{"compound": "CaRhPdSi", "space_group": "Cmcm", "method": "r2SCAN", "K0 [GPa]": 116}
{"compound": "tetragonal Y₂VO₄(AsO₄)", "space_group": "I-4m2", "method": "r2SCAN", "K0 [GPa]": 139}